Simulation summary

formula & symmetry & theory & vibrational free energy at 50 K [meV atom⁻¹] & vibrational free energy at 100 K [meV atom⁻¹] & vibrational free energy at 200 K [meV atom⁻¹] & vibrational free energy at 298 K [meV atom⁻¹] & vibrational free energy at 600 K [meV atom⁻¹] & vibrational free energy at 1000 K [meV atom⁻¹] \\
\hline
TmBi2O4Br & P4/mmm, no. 123 & DFT (r2SCAN) & 47 & 43 & 27 & 2 & -115 & -327 \\
KNaMnO2 & Cccm & r²SCAN+U & 45 & 42 & 28 & 4 & -108 & -315 \\
La3CuO6 & P2/m, no. 10 & DFT (r2SCAN) & 54 & 52 & 41 & 21 & -78 & -267 \\
CoGe(BO3)2 & R-3, no. 148 & r²SCAN+U & 105 & 104 & 100 & 90 & 31 & -98 \\
calcium dioxide & C2/c, no. 15 & DFT (r2SCAN) & 62 & 61 & 53 & 37 & -51 & -223 \\
NaBa3RuO6 & R-3c, no. 167 & DFT (r2SCAN) & 50 & 47 & 34 & 12 & -95 & -294 \\
V2(PO4)3 & P-1, no. 2 & r²SCAN+U & 94 & 93 & 87 & 74 & 5 & -137 \\
Ge2TeS & P21/m & DFT (r2SCAN) & 22 & 15 & -11 & -50 & -211 & -485 \\
RbBi(SCN)4 & P21212, no. 18 & DFT (r2SCAN) & 82 & 78 & 61 & 35 & -77 & -278 \\
sulfurous anhydride & Aea2, no. 41 & r²SCAN+rVV10 & 74 & 69 & 49 & 21 & -100 & -312 \\
La2Co2AlC & Immm, no. 71 & DFT (r2SCAN) & 41 & 37 & 18 & -11 & -138 & -366 \\
BaV3O8 & P-1, no. 2 & r²SCAN+U & 70 & 68 & 58 & 40 & -51 & -225 \\
SrIrP & P213 & DFT (r2SCAN) & 34 & 30 & 10 & -20 & -154 & -391 \\
MgHgTe2 & P-4m2, no. 115 & r²SCAN+rVV10 & 20 & 11 & -20 & -62 & -236 & -526 \\
BaSiTeO6 & P312 & DFT (r2SCAN) & 79 & 77 & 69 & 55 & -23 & -180 \\
lithium orthotitanate & Cmcm, no. 63 & DFT (r2SCAN) & 78 & 78 & 73 & 61 & -7 & -153 \\